First-principles data

transition-state theory on rev-vdW-DF2//r²SCAN+rVV10 predicts that the reaction O-H* + O-Zr(OH)3* → (O)2Zr(OH)2* + H2O (condensation; following O-H* + ZrCl4 → O-ZrCl3* + HCl and then O-ZrCl3* + H2O → O-ZrCl2(OH)* + HCl and then O-ZrCl2(OH)* + H2O → O-ZrCl(OH)2* + HCl and then O-ZrCl(OH)2* + H2O → O-Zr(OH)3* + HCl; the grafted Zr is bonded to one O and one OH of the surface) on amorphous SiO2 with 4.1 × 10¹⁴ OH groups/cm² (1.45 nm² cell) (remark: not checked against measurements; may be largely strain; one patch of a glass that a learned potential made; the products lie above the transition state) has a common logarithm of the barrier-crossing rate coefficient in s⁻¹ at 100 °C of 7.9, a common logarithm of the barrier-crossing rate coefficient in s⁻¹ at 200 °C of 8.9, a common logarithm of the barrier-crossing rate coefficient in s⁻¹ at 300 °C of 9.5 and a common logarithm of the barrier-crossing rate coefficient in s⁻¹ at 400 °C of 9.9.